Within GW (G0W0@PBE), tetragonal K2MgH4 (I4/mmm) is found to have a calculated electronic band gap of 5.80 eV.